crystal, space group, case, method, remark, energy of the lowest plasmon for the best-conducting or the mean polarisation [eV]
tetragonal Th₂Al₂B₉, "I4/mmm, No. 139", -, "r2SCAN, for the best-conducting or the mean polarisation", above a zero of ε1 at 2.34 eV that is too damped to count, 17.45
C49 HfSi2, Cmcm, -, "r2SCAN+rVV10, for the best-conducting or the mean polarisation", above a zero of ε1 at 0.91 eV that is too damped to count, 19.09
BaPt2, Fd-3m, "wavelength: 633, thickness: 10", "PBE, for the best-conducting or the mean polarisation", -, 11.10
orthorhombic Sc₃CoC₄, "Immm, No. 71", -, "r2SCAN, for the best-conducting or the mean polarisation", -, 21.83